Simulation summary

crystal  symmetry  case  experiment  functional  remark  formation energy from the elements [eV atom⁻¹]
CoCuSi₂  Pmn2₁  -  -  r²SCAN  doubtful: it includes the strain energy of another functional's geometry  -0.12
BiGa₃Hg₃Li  P4mm  -  -  GGA-PBEsol  -  -0.06
Ga6AlP7  R3m  -  -  revPBE+D3(BJ)  -  -0.43
C₈Si₇Ta  P3m1  -  -  PET-OMat-S (machine-learned potential)  -  -0.16
CNa₂TeZn₂  Pmm2  -  -  DFT-LDA  doubtful: it includes the strain energy of another functional's geometry  0.09
IrPdSi₂  Pmm2  -  -  GGA-PBEsol  -  -0.59
LiMgPdHg  F-43m  -  -  r²SCAN  -  -0.45
CoFe  C2/m  -  -  r²SCAN  doubtful: it includes the strain energy of another functional's geometry  -0.16
WSi2C3  Imm2  -  -  DFT-LDA  doubtful: it includes the strain energy of another functional's geometry  0.30
Al₂ClGa₂La₃  Cm  -  -  RPBE  doubtful: it includes the strain energy of another functional's geometry  -0.91
PtCo3V2Si2  Pm  -  -  PET-OMat-S (machine-learned potential)  -  -0.30
Bi4PO4I  C2/m  -  -  r2SCAN+rVV10  doubtful: it includes the strain energy of another functional's geometry  -0.97
AlCo₃GdNd₂  Cmcm  -  -  PBE+U  -  -0.22
HfV3C4  C2/m  -  -  GGA-PBE  -  -0.55
SbSe₄Ta  Cmmm  -  -  r2SCAN+SOC  doubtful: it includes the strain energy of another functional's geometry  -0.38
Al₂O₅Si  Cmcm  -  Al2O5Si (sillimanite, Pnma): formation enthalpy -2584 kJ/mol, or -3.3477 eV/atom (298 K)  GGA-PBEsol  doubtful: it includes the strain energy of another functional's geometry  -2.97
AlInGa2O6  R3  -  -  GGA-PBEsol  -  -2.11
MgZn2O3  Cm  Cm order with 50% unlike pairs  -  SevenNet-l3i5+D3(BJ) (machine-learned potential)  -  -1.87
Fe₃LaSi₂  P6/mmm  -  -  WC  not the ground state; doubtful: it includes the strain energy of another functional's geometry  -0.45
CuH₃Sr  Pm3̄m  -  -  GGA-PBEsol  -  -0.38
Sn2Pb3Si3  Pm  -  -  GGA-PBEsol  doubtful: it includes the strain energy of another functional's geometry  0.32
cubic perovskite bismuth ferrite  -  -  -  GGA-PBE  doubtful: it includes the strain energy of another functional's geometry  -1.07
defect pyrochlore CsO₆W₂  -  -  -  GGA-PBE  -  -2.17
WPO5  P4/nmm  -  -  GGA-PBEsol  -  -2.17